Calculated properties

1. Rb8Pd3PtGe4O16 in P-4, No. 81: r²SCAN formation energy -1.48 eV/atom
2. Na3Li4SrAg2Mg2Te8 in C2/m, No. 12: r²SCAN shear modulus 12 GPa, Young's modulus 31 GPa